We ran r²SCAN+SOC on a Rh6Zr5Sc(010) slab (No. 65) (thickness t = 20.7 Å) and found that its workfunction is 3.92 eV.
When a ZrMgSe2(10-10) slab (No. 194) (thickness t = 9.6 Å) is calculated with r²SCAN+D3(BJ)+SOC, the workfunction is 3.83 eV.
When the (100) surface of HfRuSi (Pnma) (15.9 Å film) is calculated with WC, the workfunction is 4.77 eV.
We ran HSEsol on a (110) film of Hf2RhZn (about 9 Å thick, with Ir for the outermost Rh) and found that its workfunction is 4.33 eV.
When an AlBAs2(11-20) slab (No. 160) (thickness t = 5.5 Å) is calculated with r2SCAN (remark: doubtful), the workfunction is 5.18 eV.
When the (001) surface of Sc2GaSn3 (I41/amd) (15.1 Å film) is calculated with optPBE-vdW, the workfunction is 4.22 eV.
We ran HSE12 on the (10-10) surface of Ta2RuN3 (P-62m) (17.7 Å film) and found that its workfunction is 4.71 eV.
We ran SOGGA on a NiSr2H5(100) slab (No. 107) (thickness t = 10.3 Å) and found that its workfunction is 2.24 eV.
We ran HSE06 on the (11-20) surface of Ba2Pt2Al (R-3m) (8.7 Å film) and found that its workfunction is 2.39 eV.
We ran r2SCAN on a ZnPt5Co4(110) slab (No. 123) (thickness t = 3.8 Å) and found that its workfunction is 5.09 eV.
When a sheet of Ti2CF2 is calculated with r²SCAN+D3(BJ)-ATM, the workfunction is 4.63 eV.
When a RhTi2Si2(001) slab (No. 12) (thickness t = 7.9 Å) is calculated with r2SCAN, the workfunction is 3.91 eV.
When a Ge2C(110) slab (No. 141) (thickness t = 3.7 Å) is calculated with PBEsol, the workfunction is 4.83 eV.
When an IrTi2Ge2(100) slab (No. 128) (thickness t = 9.6 Å) is calculated with SOGGA, the workfunction is 3.97 eV.
We ran HSE12s on the (010) surface of In4GaTe5 (Immm) (12.3 Å film) and found that its workfunction is 4.47 eV.
When an AgPt2Ru3(010) slab (No. 8) (thickness t = 8.1 Å) is calculated with mBEEF, the workfunction is 4.68 eV.